Computed values

| Crystal | Space group | System | Functional | Remark | Result |
|---|---|---|---|---|---|
| ordered Hf0.5Zr0.5O2 | Pc | La at the Zr position paired with W at the Hf position (La_Zr–W_Hf), atomically ordered alloy, global-minimum geometry for each charge state q | r2SCAN | the supercell may bias an open shell's anisotropy; not checked against measurements | lowest eigenvalue of the elastic dipole tensor in charge state 0 (positive for lattice expansion) 9.5 eV; intermediate eigenvalue of the elastic dipole tensor in charge state 0 (positive for lattice expansion) 11.8 eV; maximum eigenvalue of the elastic dipole tensor Pij for q = 0 (positive = expansive) 17.6 eV |
| c-In2O3 | - | Sn at the In position paired with an O interstitial (Sn_In–O_i), lowest formation energy configuration for each q | HSE06 | not checked against measurements | lowest of the three principal elastic dipole components, charge +1, Fermi level pinned to the VBM (positive = lattice dilation) 3.0 eV; median eigenvalue of Pij for q = +1 and EF = Ev (positive = lattice expansion) 6.7 eV; elastic dipole tensor, max. principal value (q = +1, EF at VBM, > 0 for expansion) 11.5 eV |
| cubic ZrN | - | Cu at the Zr position paired with a Zr-site vacancy (Cu_Zr–V_Zr), lowest-energy structure on the migration pathway | PBEsol | not checked against measurements | P_min, lowest principal value of the elastic dipole tensor Pij (P > 0 for expansion) -2.4 eV; middle principal value of the elastic dipole tensor Pij (positive = expands the crystal) -1.8 eV; largest eigenvalue of the defect force-dipole tensor (positive when the defect expands the lattice) -0.6 eV |
| θ-Al2O3 | - | N at the O position paired with N at the O position (N_O–N_O), lowest formation energy configuration for each q | DD-r²SCAN | not checked against measurements | lowest eigenvalue of the elastic dipole tensor in charge state 0 (positive for lattice expansion) -9.6 eV; intermediate eigenvalue of the elastic dipole tensor in charge state 0 (positive for lattice expansion) 8.5 eV; maximum eigenvalue of the elastic dipole tensor Pij for q = 0 (positive = expansive) 11.7 eV |
| Al1 N1 | - | S at the N position paired with a N interstitial (S_N–N_i), lowest formation energy configuration for each q | HSE06 | not checked against measurements | lowest eigenvalue of the elastic dipole tensor in charge state 0 (positive for lattice expansion) 21.2 eV; intermediate eigenvalue of the elastic dipole tensor in charge state 0 (positive for lattice expansion) 21.6 eV; maximum eigenvalue of the elastic dipole tensor Pij for q = 0 (positive = expansive) 32.0 eV |
| 4H-SiC | P63mc | Al on Si's site next to O on C's site, in its lowest form at each charge | DD-r²SCAN | not checked against measurements | lowest eigenvalue of the elastic dipole tensor in charge state 0 (positive for lattice expansion) 1.2 eV; intermediate eigenvalue of the elastic dipole tensor in charge state 0 (positive for lattice expansion) 2.2 eV; maximum eigenvalue of the elastic dipole tensor Pij for q = 0 (positive = expansive) 16.2 eV |
| monoclinic HfO2 | P21/c | C on O's site next to Lu on Hf's site, in its lowest form at each charge | r2SCAN | the supercell may bias an open shell's anisotropy; not checked against measurements | lowest of the three principal elastic dipole components, charge +2, Fermi level pinned to the VBM (positive = lattice dilation) -3.3 eV; median eigenvalue of Pij for q = +2 and EF = Ev (positive = lattice expansion) 7.6 eV; elastic dipole tensor, max. principal value (q = +2, EF at VBM, > 0 for expansion) 9.4 eV |
| BN | F-43m | Mg on B's site next to Si on B's site, in its lowest form at each charge | r2SCAN | not checked against measurements | lowest eigenvalue of the elastic dipole tensor in charge state 0 (positive for lattice expansion) 37.2 eV; intermediate eigenvalue of the elastic dipole tensor in charge state 0 (positive for lattice expansion) 41.4 eV; maximum eigenvalue of the elastic dipole tensor Pij for q = 0 (positive = expansive) 43.8 eV |
| cubic Sc2O3 | Ia-3 | F at the O position paired with an O-site vacancy (F_O–V_O), lowest-energy structure on the migration pathway | HSE06 | the pair may not be bound; a rival form or path lies close; not checked against measurements | lowest of the three principal elastic dipole components, charge +3, Fermi level pinned to the VBM (positive = lattice dilation) 2.6 eV; median eigenvalue of Pij for q = +3 and EF = Ev (positive = lattice expansion) 6.4 eV; elastic dipole tensor, max. principal value (q = +3, EF at VBM, > 0 for expansion) 8.7 eV |
| α-quartz SiO2 | - | Sn at the Si position paired with an O interstitial (Sn_Si–O_i), lowest formation energy configuration for each q | DD-r²SCAN | not checked against measurements | lowest eigenvalue of the elastic dipole tensor in charge state 0 (positive for lattice expansion) 1.4 eV; intermediate eigenvalue of the elastic dipole tensor in charge state 0 (positive for lattice expansion) 6.1 eV; maximum eigenvalue of the elastic dipole tensor Pij for q = 0 (positive = expansive) 10.7 eV |
| beta-Ga2O3 | C2/m | S on O's site next to S on O's site, in its lowest form at each charge | HSE06 | the pair may not be bound; not checked against measurements | lowest eigenvalue of the elastic dipole tensor in charge state 0 (positive for lattice expansion) 18.6 eV; intermediate eigenvalue of the elastic dipole tensor in charge state 0 (positive for lattice expansion) 24.3 eV; maximum eigenvalue of the elastic dipole tensor Pij for q = 0 (positive = expansive) 35.5 eV |
| Ga1 P1 | - | Cr at the Ga position (Cr_Ga), lowest formation energy configuration for each q | HSE06 | not checked against measurements | lowest of the three principal elastic dipole components, charge -1, Fermi level pinned to the VBM (positive = lattice dilation) -1.7 eV; median eigenvalue of Pij for q = -1 and EF = Ev (positive = lattice expansion) 3.2 eV; elastic dipole tensor, max. principal value (q = -1, EF at VBM, > 0 for expansion) 3.2 eV |
| wurtzite GaN | P63mc | Sc on Ga's site next to a vacancy of Ga, in its lowest form at each charge | HSE06 | not checked against measurements | lowest of the three principal elastic dipole components, charge -2, Fermi level pinned to the VBM (positive = lattice dilation) 8.0 eV; median eigenvalue of Pij for q = -2 and EF = Ev (positive = lattice expansion) 11.5 eV; elastic dipole tensor, max. principal value (q = -2, EF at VBM, > 0 for expansion) 13.4 eV |
| Mg1 O1 | - | Cd at the Mg position paired with a Mg-site vacancy (Cd_Mg–V_Mg), lowest-energy structure on the migration pathway | PBEsol | not checked against measurements | lowest of the three principal elastic dipole components, charge -2, Fermi level pinned to the VBM (positive = lattice dilation) 10.8 eV; median eigenvalue of Pij for q = -2 and EF = Ev (positive = lattice expansion) 12.3 eV; elastic dipole tensor, max. principal value (q = -2, EF at VBM, > 0 for expansion) 13.6 eV |
| baddeleyite (ZrO2) | - | Co in an interstitial position (Co_i), lowest-energy structure on the migration pathway | HSE06 | a rival form or path lies close; the supercell may bias an open shell's anisotropy; not checked against measurements | lowest of the three principal elastic dipole components, charge +3, Fermi level pinned to the VBM (positive = lattice dilation) 2.0 eV; median eigenvalue of Pij for q = +3 and EF = Ev (positive = lattice expansion) 12.5 eV; elastic dipole tensor, max. principal value (q = +3, EF at VBM, > 0 for expansion) 15.8 eV |
| Si | - | substitutional In atom paired with a substitutional S atom (In_Si–S_Si), lowest formation energy configuration for each q | DD-r²SCAN | - | lowest of the three principal elastic dipole components, charge +1, Fermi level pinned to the VBM (positive = lattice dilation) 6.1 eV; median eigenvalue of Pij for q = +1 and EF = Ev (positive = lattice expansion) 6.7 eV; elastic dipole tensor, max. principal value (q = +1, EF at VBM, > 0 for expansion) 6.7 eV |
| zinc-blende InP | F-43m | Be on In's site next to O on P's site, in its lowest form at each charge | DD-r²SCAN | - | lowest eigenvalue of the elastic dipole tensor in charge state 0 (positive for lattice expansion) -18.0 eV; intermediate eigenvalue of the elastic dipole tensor in charge state 0 (positive for lattice expansion) -18.0 eV; maximum eigenvalue of the elastic dipole tensor Pij for q = 0 (positive = expansive) -5.4 eV |
| β-Si3N4 | P63/m | Mg on Si's site next to P on Si's site, in its lowest form at each charge | HSE06 | the supercell may bias an open shell's anisotropy; not checked against measurements | lowest eigenvalue of the elastic dipole tensor in charge state 0 (positive for lattice expansion) 7.4 eV; intermediate eigenvalue of the elastic dipole tensor in charge state 0 (positive for lattice expansion) 10.7 eV; maximum eigenvalue of the elastic dipole tensor Pij for q = 0 (positive = expansive) 12.6 eV |
| sphalerite (ZnS) | - | Ag at the Zn position paired with Al at the Zn position (Ag_Zn–Al_Zn), lowest formation energy configuration for each q | HSE06 | not checked against measurements | lowest of the three principal elastic dipole components, charge +1, Fermi level pinned to the VBM (positive = lattice dilation) 0.9 eV; median eigenvalue of Pij for q = +1 and EF = Ev (positive = lattice expansion) 5.2 eV; elastic dipole tensor, max. principal value (q = +1, EF at VBM, > 0 for expansion) 5.5 eV |
| diamond-cubic Ge | Fd-3m | Sn on Ge's site next to a vacancy of Ge, in its lowest form at each charge | r2SCAN | - | lowest of the three principal elastic dipole components, charge -1, Fermi level pinned to the VBM (positive = lattice dilation) -18.8 eV; median eigenvalue of Pij for q = -1 and EF = Ev (positive = lattice expansion) -3.2 eV; elastic dipole tensor, max. principal value (q = -1, EF at VBM, > 0 for expansion) 1.9 eV |
| O1 Zn1 | - | Ag at the Zn position (Ag_Zn), lowest formation energy configuration for each q | DD-r²SCAN | not checked against measurements | lowest of the three principal elastic dipole components, charge -1, Fermi level pinned to the VBM (positive = lattice dilation) 6.8 eV; median eigenvalue of Pij for q = -1 and EF = Ev (positive = lattice expansion) 6.8 eV; elastic dipole tensor, max. principal value (q = -1, EF at VBM, > 0 for expansion) 7.5 eV |
| As1 Ga1 | - | Cu at the Ga position paired with N at the As position (Cu_Ga–N_As), lowest formation energy configuration for each q | HSE06 | the spin is unsure | lowest eigenvalue of the elastic dipole tensor in charge state 0 (positive for lattice expansion) -18.3 eV; intermediate eigenvalue of the elastic dipole tensor in charge state 0 (positive for lattice expansion) -18.3 eV; maximum eigenvalue of the elastic dipole tensor Pij for q = 0 (positive = expansive) -9.0 eV |
| C-type Y2O3 | - | Zn in an interstitial position (Zn_i), lowest-energy structure on the migration pathway | PBEsol | not checked against measurements | lowest of the three principal elastic dipole components, charge +2, Fermi level pinned to the VBM (positive = lattice dilation) 7.0 eV; median eigenvalue of Pij for q = +2 and EF = Ev (positive = lattice expansion) 9.5 eV; elastic dipole tensor, max. principal value (q = +2, EF at VBM, > 0 for expansion) 12.5 eV |
| C | Fd-3m | Al on C's site next to Be on C's site, in its lowest form at each charge | DD-r²SCAN | - | lowest of the three principal elastic dipole components, charge -1, Fermi level pinned to the VBM (positive = lattice dilation) 7.0 eV; median eigenvalue of Pij for q = -1 and EF = Ev (positive = lattice expansion) 40.3 eV; elastic dipole tensor, max. principal value (q = -1, EF at VBM, > 0 for expansion) 40.3 eV |
| alpha-quartz GeO2 | P3121 | Pd in an interstitial position (Pd_i), lowest-energy structure on the migration pathway | PBEsol | a rival form or path lies close; not checked against measurements | lowest of the three principal elastic dipole components, charge +2, Fermi level pinned to the VBM (positive = lattice dilation) -1.6 eV; median eigenvalue of Pij for q = +2 and EF = Ev (positive = lattice expansion) 1.4 eV; elastic dipole tensor, max. principal value (q = +2, EF at VBM, > 0 for expansion) 4.9 eV |
| sinoite (Si2N2O) | - | vanadium in an interstitial position, lowest-energy structure on the migration pathway | PBEsol | a rival form or path lies close; the supercell may bias an open shell's anisotropy; not checked against measurements | lowest of the three principal elastic dipole components, charge +2, Fermi level pinned to the VBM (positive = lattice dilation) -14.3 eV; median eigenvalue of Pij for q = +2 and EF = Ev (positive = lattice expansion) -8.0 eV; elastic dipole tensor, max. principal value (q = +2, EF at VBM, > 0 for expansion) -5.0 eV |
| Ag | - | Nb–vacancy pair (Nb_Ag–V_Ag), lowest-energy structure on the migration pathway | RPBE | a rival form or path lies close; the same calculation in PBEsol missed its lab check | P_min, lowest principal value of the elastic dipole tensor Pij (P > 0 for expansion) -1.6 eV; middle principal value of the elastic dipole tensor Pij (positive = expands the crystal) -1.5 eV; largest eigenvalue of the defect force-dipole tensor (positive when the defect expands the lattice) -1.5 eV |
| cassiterite (SnO2) | - | Ir at the Sn position (Ir_Sn), lowest formation energy configuration for each q | r2SCAN | the supercell may bias an open shell's anisotropy; not checked against measurements | lowest eigenvalue of the elastic dipole tensor in charge state 0 (positive for lattice expansion) -5.6 eV; intermediate eigenvalue of the elastic dipole tensor in charge state 0 (positive for lattice expansion) -4.4 eV; maximum eigenvalue of the elastic dipole tensor Pij for q = 0 (positive = expansive) -2.8 eV |
| zircon (ZrSiO4) | - | F at the O position paired with a Si-site vacancy (F_O–V_Si), lowest formation energy configuration for each q | r2SCAN | not checked against measurements | lowest of the three principal elastic dipole components, charge -3, Fermi level pinned to the VBM (positive = lattice dilation) 10.3 eV; median eigenvalue of Pij for q = -3 and EF = Ev (positive = lattice expansion) 12.5 eV; elastic dipole tensor, max. principal value (q = -3, EF at VBM, > 0 for expansion) 20.2 eV |